Simulation summary

Zn2Sn2BiP2As [C2] / optB88-vdW (remark: doubtful: it includes the strain energy of another functional's geometry) / energy of mixing from Zn2Sn2P3As and Zn2Sn2Bi3As in the C2 structure 36.06 meV/atom